Simulation summary

Crystal  Symmetry  System  Method  Work function Φ [eV]
GeC$_3$  Imm2  (1 0 0) face, 7.1 Å thick film  DFT-PBEsol  4.90